Simulation summary

We ran a mean-field microkinetic model on r2SCAN+rVV10//rev-vdW-DF2 (worse than guessing on published processes) on thermal atomic layer deposition of iridium from [Ir(C2H4)2(acac)] and B2H6 on the Ir(100) surface (doses: 10 Pa for 2 s then 100 Pa for 10 s, with 5 s purges, acac: acetylacetonate) (remark: this model missed its lab check; the precursor already loosens a ligand as it lands; the model has no sink for the precursor's carbon, so any that stays limits growth; saturation is unsure, as dense layers rebuild the surface; no growth of Ir, with solid B2O3 favoured; that may be false, as this functional puts deposition too far uphill) and found that its net Ir growth per cycle (100 °C) is 0.00 atoms/nm².